Simulation summary

crystal & symmetry & system & functional & remark & result \\
\hline
Ag2CdSnSe3S & Cm & interstitial F & a hydrogen-like model (on r2SCAN+rVV10's band mass) & a hydrogen-like estimate & defect's acceptor level, above the valence-band top 0.05 eV; defect's deepest level, from the nearer band edge 0.05 eV \\
BaSr$_{2}$I$_{6}$ & #15 & - & DFT (r2SCAN) & - & formation energy -2.0 eV/atom \\
In$_{2}$Ga$_{4}$O$_{9}$ & #12 & element: Ga & r2SCAN-L & - & mean shielding of ⁷¹Ga 1584 ppm; spread of ⁷¹Ga's shielding between its sites 193 ppm \\
PrMoO$_{4}$ & #15 & - & r2SCAN+U (on a learned potential's structures, which DFT didn't relax again where its forces were small, with any size correction from that potential's own relaxations) & here with no correction for the supercell's size & migration barrier for O by vacancies in all three directions 0.93 eV \\
MgZrO$_{3}$ & #161 & - & G0W0 from r2SCAN & - & calculated excess of the least direct gap over the band gap by G0W0, before the exciton 0.01 eV \\
AlSiTe & #166 & - & r2SCAN+rVV10 & - & shear modulus 23 GPa; Young's modulus 55 GPa \\
Y$_{3}$CBi & #65 & - & DFT (r2SCAN) & - & density 6.66 g/cm³; energy above competing phases -3 meV/atom; cohesive energy 5.16 eV/atom; states at Fermi level 0.50 per eV per atom \\
(01-12) Sr$_{3}$Sc$_{4}$O$_{9}$ surface & #146 & - & DFT (r2SCAN) & - & adsorption energy of CO on a metal or metalloid ion -0.38 eV \\